Relaxed structures from a DFT study of interstitial H near the interface of HfO2/SiO2 on Si(001)

They can include metastable forms and reference structures, such as a clean host or a free molecule. Learned potentials proposed many of the starting structures, and made any amorphous part.

A periodic cell (H9Hf66O260Si244, charge -1), relaxed in HSE06:
579
Lattice="10.8885 10.8885 0 -10.8885 10.8885 0 1.0762 -0.3654 37.9438" pbc="T T T"
O -7.927 13.572 0.132
O -2.426 8.052 0.231
O -2.447 18.914 0.223
Si -1.327 9.255 0.275
Si -3.131 12.743 0.344
O 3.098 13.441 0.293
Si -6.741 14.698 0.267
Si -1.338 20.094 0.29
Si 1.689 1.702 0.412
Si 2.138 7.053 0.372
Si -6.696 9.329 0.396
Si 4.189 14.644 0.35
Si 2.069 17.909 0.363
Si -3.581 6.952 0.531
Si 4.348 9.267 0.518
Si -1.592 3.545 0.641
Si 2.032 12.243 0.636
Si 7.653 12.635 0.612
Si -3.5 17.711 0.568
Si 0.382 8.153 1.543
Si -7.944 10.91 1.593
Si -2.338 10.931 1.623
Si -4.987 13.685 1.565
Si -2.257 16.029 1.627
Si 0.345 19.001 1.575
Si 3.137 5.425 1.7
Si -5.157 8.178 1.749
Si 0.321 13.51 1.658
Si 5.842 13.621 1.723
Si 3.131 16.304 1.674
Si -2.457 5.361 1.82
Si 5.839 8.057 1.823
Si 8.595 10.845 1.752
Si 0.22 2.733 1.874
Si 3.198 10.742 1.9
Si -6.446 12.265 2.887
Si -1.044 17.596 2.942
Si -0.97 6.785 2.985
Si -9.247 9.514 2.99
Si -3.752 9.585 3.005
Si 1.657 14.97 2.975
Si 1.679 4.136 3.065
Si -6.452 6.762 3.099
Si 1.656 9.456 3.083
Si 7.161 9.518 3.1
Si -1.007 12.205 3.077
Si 4.505 12.237 3.12
Si -3.775 15.028 3.071
Si -0.985 1.254 3.204
Si -3.819 4.082 3.196
Si 4.445 6.738 3.152
Si -2.376 8.166 4.33
Si -7.812 13.595 4.33
Si 0.329 5.466 4.437
Si 3.025 8.112 4.44
Si -7.872 8.155 4.367
Si -5.153 10.908 4.352
Si 0.338 10.854 4.438
Si -2.434 13.585 4.374
Si 3.032 13.607 4.364
Si 0.316 16.319 4.369
Si -2.339 18.996 4.373
Si -2.408 2.671 4.462
Si -5.145 5.446 4.525
Si -10.508 10.804 4.501
Si 5.814 10.865 4.482
Si -5.105 16.293 4.506
Si -6.496 9.522 5.728
Si -3.787 12.237 5.739
Si -1.049 14.945 5.732
Si 1.665 17.676 5.734
Si -1.034 4.07 5.775
Si -3.726 6.829 5.771
Si 1.675 6.789 5.814
Si -1.048 9.497 5.758
Si 4.397 9.499 5.786
Si -9.149 12.241 5.759
Si 1.7 12.238 5.763
Si 7.139 12.223 5.838
Si -6.509 14.93 5.779
Si 4.351 14.949 5.792
Si -3.724 17.687 5.787
Si -1.031 20.347 5.794
Si 0.34 2.699 7.119
Si -2.399 5.433 7.14
Si 3.029 5.414 7.136
Si 0.299 8.144 7.141
Si 5.776 8.144 7.142
Si -5.125 8.174 7.113
Si 8.507 10.845 7.141
Si -7.827 10.876 7.14
Si -2.428 10.866 7.088
Si 3.041 10.879 7.144
Si -5.139 13.579 7.119
Si 0.309 13.592 7.109
Si 5.737 13.595 7.133
Si -2.389 16.298 7.138
Si 3.008 16.338 7.12
Si 0.322 18.997 7.144
Si -1.044 1.339 8.479
Si -3.793 4.068 8.48
Si 1.67 4.079 8.491
Si -6.496 6.793 8.469
Si -1.054 6.793 8.515
Si 4.396 6.772 8.487
Si -9.213 9.495 8.474
Si -3.764 9.528 8.48
Si 1.661 9.506 8.484
Si 7.133 9.515 8.499
Si -6.47 12.238 8.505
Si -1.077 12.227 8.455
Si 4.403 12.244 8.507
Si -3.788 14.941 8.477
Si 1.654 14.978 8.47
Si -1.048 17.662 8.515
Si 0.281 -0.056 9.823
Si -2.443 2.686 9.833
Si 3.054 2.745 9.832
Si -5.15 5.426 9.845
Si -7.84 8.157 9.845
Si 3.041 8.152 9.839
Si 0.256 10.844 9.814
Si 5.784 10.886 9.849
Si -2.45 13.567 9.838
Si 3.04 13.648 9.822
Si 0.301 5.42 9.861
Si 5.746 5.409 9.852
Si 8.466 8.141 9.868
Si -2.435 8.155 9.862
Si -5.1 10.885 9.855
Si 0.301 16.301 9.868
Si 1.66 1.347 11.071
Si 1.645 12.245 11.058
Si -1.117 4.068 11.176
Si -3.817 6.798 11.204
Si 1.669 6.797 11.199
Si 7.076 6.789 11.206
Si -6.444 9.514 11.185
Si -1.099 9.515 11.25
Si 4.438 9.514 11.176
Si -1.119 14.95 11.178
Si 1.672 17.684 11.198
Si 4.407 4.076 11.263
Si 9.799 9.51 11.251
Si -3.776 12.223 11.274
Si 7.113 12.227 11.263
Si 4.4 14.973 11.253
Si 0.253 2.629 12.411
Si -7.829 10.947 12.403
Si 3.049 10.951 12.387
Si 0.25 13.518 12.415
Si -2.469 5.443 12.556
Si 3.044 5.49 12.588
Si 0.299 8.145 12.562
Si -5.129 8.158 12.619
Si 5.757 8.157 12.609
Si 5.757 13.595 12.638
Si -2.468 16.325 12.56
Si 3.044 16.381 12.591
Si 0.304 19.03 12.566
Si -2.479 10.823 12.683
Si 8.411 10.825 12.673
Si -5.128 13.589 12.652
Si 1.601 4.022 13.688
Si -9.143 9.578 13.731
Si 1.742 9.582 13.723
Si 1.6 14.912 13.688
Si -1.034 1.305 13.906
Si -1.086 6.796 13.919
Si -6.53 12.185 13.934
Si -1.033 12.193 13.91
Si 4.353 12.187 13.917
Si -1.085 17.681 13.919
Si -3.805 4.108 14.003
Si -6.568 6.909 14.034
Si 4.32 6.91 14.027
Si -3.802 14.994 14.01
Si -3.814 9.458 14.136
Si 7.072 9.459 14.124
Si 0.625 0.16 15.135
Si 2.68 2.497 15.053
Si 0.112 5.153 15.052
Si 0.627 11.05 15.135
Si 2.682 13.387 15.05
Si 0.113 16.042 15.056
Si -2.102 2.949 15.169
Si -7.542 8.762 15.219
Si 3.344 8.763 15.21
Si -5.715 10.379 15.229
Si 5.169 10.383 15.214
Si -2.098 13.836 15.174
Si -4.972 5.751 15.294
Si 5.915 5.753 15.29
Si -2.587 7.825 15.448
Si 8.299 7.827 15.441
O 1.63 1.364 15.581
O 1.635 12.251 15.581
O -0.981 4.056 15.654
O -0.976 14.943 15.66
O -3.759 6.739 15.759
O 7.125 6.744 15.756
H 0.892 5.77 16.146
H 0.896 16.661 16.147
O 3.062 3.316 16.404
O 3.067 14.206 16.4
O 0.371 10.229 16.534
O -2.671 13.072 16.503
O 8.212 13.079 16.5
O 0.371 21.119 16.536
H -5.425 10.794 16.631
H 5.459 10.804 16.614
O 5.157 5.393 16.689
O -8.329 8.656 16.691
O 2.556 8.653 16.681
O 5.163 16.282 16.696
O -1.93 8.1 16.938
O -1.928 18.994 16.928
Si 1.338 9.356 17.517
Si 1.337 20.246 17.521
Si 2.597 3.386 17.948
Si 2.597 14.277 17.942
O -4.399 14.425 17.87
O 6.491 14.426 17.883
O -0.822 5.928 17.988
Si -3.009 13.606 17.99
Si 7.881 13.606 17.991
O -0.828 16.817 17.977
O 1.083 3.995 18.092
O 1.082 14.886 18.082
Si -5.557 15.526 18.095
Si 5.333 15.528 18.102
Si -1.059 7.517 18.186
O 0.384 8.247 18.209
Si -1.061 18.408 18.175
O 0.385 19.132 18.204
O -1.657 3.492 18.483
O -1.659 14.382 18.482
O 3.844 4.21 18.607
Si -0.377 4.507 18.645
O -8.225 12.8 18.578
O 2.663 12.802 18.57
O 3.842 15.101 18.607
Si -0.378 15.398 18.636
O -8.903 10.269 18.691
O 1.992 10.269 18.683
O -3.418 12.401 18.961
O 7.477 12.396 18.957
O -4.941 5.56 19.285
O 5.95 5.558 19.274
Si -8.835 11.657 19.524
Si 2.055 11.658 19.515
O -1.84 7.765 19.617
O -1.841 18.662 19.604
O 0.542 1.262 19.884
O 0.541 12.145 19.872
O -4.251 10.098 19.975
O 6.634 10.101 19.975
O -0.192 4.745 20.222
O -0.19 15.64 20.211
Si -3.378 11.453 20.254
Si 7.512 11.452 20.253
O -1.787 11.156 20.463
O 9.102 11.155 20.468
Si -4.543 5.199 20.813
Si -4.547 16.092 20.803
O -7.982 11.498 20.879
O 2.907 11.505 20.871
Si -0.516 11.933 21.049
Si -0.517 1.045 21.058
O -3.104 4.551 21.114
O -3.109 15.441 21.107
Si -1.714 8.001 21.219
Si -1.708 18.899 21.205
Hf -4.93 8.819 21.295
Hf 5.953 8.826 21.299
O -5.667 15.082 21.434
O 5.233 15.072 21.444
O -4.565 6.674 21.504
O 6.326 6.684 21.483
O -0.579 8.977 21.64
O -3.852 12.119 21.637
O 7.038 12.122 21.634
O -0.563 19.864 21.625
O 3.195 5.793 21.67
O 3.212 16.68 21.681
Hf -1.205 4.485 21.829
O 4.101 8.262 21.848
Hf -1.207 15.375 21.815
O -0.883 2.431 21.895
O -6.774 8.259 21.89
O -0.878 13.322 21.882
O -3.074 8.562 22.018
O 7.821 8.571 22.005
O -1.605 6.591 22.069
O -1.6 17.485 22.05
O 2.799 3.179 22.176
Si 3.831 4.402 22.195
O 1.511 7.741 22.155
O 2.805 14.072 22.178
Si 3.845 15.288 22.207
O 1.52 18.622 22.164
O 0.144 0.31 22.343
O 0.146 11.198 22.333
Si 2.974 7.229 22.363
Si 2.98 18.108 22.384
O -5.491 10.272 22.585
O 5.369 10.294 22.575
Hf -7.804 11.962 22.792
Hf 3.094 11.961 22.782
Hf 0.66 9.269 23.142
O 0.345 15.722 23.146
Hf 0.665 20.157 23.14
O 0.342 4.831 23.165
Hf -3.355 6.653 23.323
Hf 7.538 6.665 23.298
O -8.326 9.988 23.292
O 2.56 9.991 23.289
Hf -4.351 11.767 23.529
Hf 6.531 11.776 23.523
O -6.042 12.853 23.571
O 4.846 12.862 23.576
O 1.539 1.86 23.742
O 1.546 12.743 23.733
O 3.787 4.634 23.849
O -4.466 5.038 23.845
O -4.468 15.941 23.813
Hf -0.493 12.466 23.943
O 3.796 15.519 23.861
O -2.08 15.791 23.93
Hf -0.496 1.578 23.956
O -2.081 4.893 23.954
O 3.31 7.252 24.036
O 5.836 7.655 24.009
O -2.525 12.907 23.993
O 8.359 12.908 24.009
O -5.048 7.634 24.053
Hf -6.48 9.222 24.134
Hf 4.402 9.237 24.132
O 3.311 18.129 24.057
Hf 1.796 3.866 24.2
Hf 1.795 14.753 24.184
Hf -0.517 6.064 24.743
O 0.524 7.859 24.668
O -0.306 10.648 24.732
O 10.586 10.646 24.738
Hf -0.512 16.965 24.713
O 0.532 18.756 24.669
O -2.219 7.463 24.79
O -2.211 18.373 24.754
O -4.722 10.193 24.91
O 6.17 10.197 24.891
Hf 4.99 5.967 24.971
Hf -3.438 14.536 24.998
Hf 7.453 14.529 25.034
Hf 4.993 16.838 25.01
O -7.228 11.264 25.073
O 3.666 11.263 25.075
O 0.058 3.092 25.275
O 0.066 13.982 25.255
O 1.324 5.519 25.469
O -4.36 12.607 25.525
O 6.523 12.603 25.535
O 1.32 16.409 25.455
Hf -6.399 13.118 25.71
Hf 4.481 13.115 25.721
O 2.665 3.04 25.91
O 2.661 13.937 25.905
O -5.35 14.944 25.913
O 5.533 14.929 25.949
Hf 2.108 7.353 26.019
O -7.225 8.809 26.032
O 3.65 8.816 26.025
Hf 2.111 18.232 26.025
O 6.629 6.336 26.302
O -4.254 6.301 26.35
O 3.71 6.064 26.502
O -2.335 9.797 26.525
O 8.545 9.807 26.516
O 3.699 16.935 26.529
O -1.16 6.022 26.615
O -1.169 16.932 26.576
Hf -2.647 7.608 26.794
Hf 8.246 7.626 26.758
Hf 10.472 10.45 26.795
Hf -0.42 10.47 26.793
Hf -4.115 10.674 26.773
Hf 6.775 10.701 26.754
O 1.396 0.802 26.855
O -2.967 3.781 26.935
O 1.219 9.156 26.878
Hf -7.925 10.505 26.915
Hf 2.96 10.509 26.92
O 1.396 11.695 26.851
O -2.956 14.705 26.888
O 1.242 20.042 26.874
O -1.021 12.384 27.05
O 9.861 12.365 27.07
Hf 0.872 2.738 27.184
Hf 0.881 13.634 27.165
O -6.249 11.826 27.349
O 4.62 11.835 27.366
O -4.435 8.855 27.581
O 6.41 8.897 27.557
Hf 6.444 15.83 27.915
Hf -4.447 15.865 27.863
O -0.977 7.957 28.031
O -0.956 18.878 27.983
O 1.903 6.949 28.072
O 1.886 17.811 28.076
O -0.574 3.941 28.22
O -3.691 12.075 28.185
O 7.183 12.063 28.209
O -0.55 14.846 28.163
O 2.162 3.839 28.329
O 2.182 14.687 28.345
Hf -2.08 13.448 28.369
Hf 8.805 13.411 28.41
O -6.058 14.613 28.423
Hf 3.325 5.504 28.496
O 4.842 14.605 28.491
Hf 3.316 16.369 28.524
O -2.928 17.133 28.498
O -2.926 6.195 28.554
Hf -0.995 16.795 28.719
Hf -0.997 5.884 28.762
O 5.164 6.446 28.84
O -5.741 6.421 28.866
O -8.165 9.752 28.881
O 2.702 9.78 28.88
O -0.342 10.36 28.868
O 10.578 10.357 28.868
Hf 0.769 8.549 28.98
Hf 0.786 19.432 28.977
Hf -5.376 12.823 29.178
Hf 5.517 12.797 29.247
O 0.871 1.902 29.345
Hf -5.196 8.358 29.407
Hf 5.683 8.399 29.381
O 0.855 12.776 29.364
O -3.683 14.417 29.367
O 7.22 14.368 29.446
O -5.544 10.509 29.66
O 5.319 10.562 29.692
O -7.23 12.43 29.888
O 3.635 12.449 29.942
O 0.125 6.965 30.111
O 0.099 17.872 30.097
Hf 2.293 3.012 30.209
Hf 2.252 13.89 30.243
O 7.306 8.318 30.349
O -1.684 12.842 30.251
O 9.22 12.789 30.286
O 2.879 5.123 30.383
O -3.589 8.186 30.384
O 2.797 15.997 30.408
Hf -7.33 10.395 30.542
Hf 3.514 10.427 30.554
Hf -0.085 11.415 30.587
Hf 10.847 11.403 30.574
O -1.456 15.656 30.598
O -1.44 4.687 30.778
O -6.551 8.499 30.915
O 4.315 8.537 30.869
O 0.836 9.406 30.88
O 0.851 20.269 30.884
O -5.164 13.497 31.205
O 5.762 13.418 31.301
Hf -3.101 14.201 31.366
Hf 7.847 14.151 31.441
O 1.874 0.872 31.611
O 0.985 3.743 31.63
O 1.802 11.803 31.707
O 0.879 14.603 31.661
Si -3.246 8.406 31.945
Si 7.617 8.459 31.926
Si -0.481 15.47 31.86
Si -0.379 4.536 31.976
O 3.395 3.396 32.108
Hf 0.214 7.902 32.146
O 3.399 14.305 32.139
O -3.912 15.88 32.146
Hf 0.167 18.799 32.144
O -3.883 4.922 32.171
O 2.315 7.253 32.235
O -1.773 7.883 32.196
O 9.063 7.866 32.187
O -1.128 11.013 32.245
O 9.833 10.954 32.236
O -3.526 9.952 32.286
O 2.291 18.09 32.265
O 7.394 9.988 32.37
Hf 2.449 5.23 32.466
O -3.234 12.589 32.488
Si -6.15 13.512 32.509
Hf 2.339 16.07 32.494
O 0.282 5.849 32.626
Si 4.728 13.503 32.574
O 0.2 16.733 32.584
O 6.367 7.651 32.683
O -7.757 9.849 32.71
O 3.103 9.869 32.681
O 7.795 12.602 32.656
O -4.423 7.596 32.789
O -6.697 12.006 32.826
O 4.602 5.991 32.904
Hf 3.971 8.008 32.936
Si 8.396 11.142 32.936
Si -2.609 11.166 32.857
O 4.145 12.013 32.879
O -1.499 14.628 32.857
Hf -6.947 7.938 32.988
Si -8.211 11.375 32.996
O 4.682 16.868 33.047
O -1.147 3.613 33.098
Si 6.237 6.021 33.104
Si 2.638 11.38 33.066
Si -4.56 5.965 33.171
O -5.515 14.178 33.849
O 0.264 8.727 33.941
O 5.373 14.127 33.931
O 0.194 19.595 33.949
O 1.888 0.797 34.33
O 2.395 5.26 34.421
O 2.287 16.081 34.44
O -2.752 11.044 34.477
O 1.946 11.574 34.483
Si -1.456 14.488 34.543
O -3.728 5.877 34.571
O 6.888 6.08 34.593
O 8.396 10.943 34.557
Si -0.908 3.465 34.754
O 3.373 7.679 34.797
H -0.145 13.921 34.795
O 3.232 18.518 34.816
O 0.604 2.901 35.099
O -2.68 13.605 35.078
O -1.623 15.972 35.087
O 3.4 2.615 35.327
O -1.268 4.931 35.302
O -1.643 7.484 35.274
O 8.826 13.399 35.297
O -1.808 18.507 35.301
Si 2.434 6.504 35.447
Si -0.146 8.152 35.384
Si -5.866 13.671 35.378
Si -0.254 19.043 35.394
Si 1.918 1.963 35.471
Si -2.412 6.08 35.515
Si -3.31 12.161 35.496
O -4.943 12.322 35.522
O 6.336 12.354 35.533
Si 5.223 13.538 35.463
Si -2.658 17.14 35.511
Si 2.285 17.341 35.456
Si 7.939 12.079 35.604
O 3.672 13.095 35.55
O 0.757 17.818 35.718
O 0.925 7.002 35.753
Si 2.324 12.262 35.926
O 1.047 13.06 36.466
O -0.065 9.235 36.616
O -5.429 14.662 36.59
O -0.071 20.106 36.636
O 5.561 14.567 36.682
O 1.903 1.257 36.927
O 2.925 5.958 36.891
O -2.782 11.743 36.944
O 2.778 16.812 36.904
O -2.986 6 37.026
O -3.103 16.963 37.05
H -4.966 9.527 37.128
O 2.725 11.219 37.103
O 8.304 11.635 37.098
H -0.263 14.939 37.101
H -0.053 3.611 37.251
H 6.036 9.572 37.285
Si 0.046 13.645 37.739
O -6.689 7.821 37.859
O 4.276 7.863 37.927
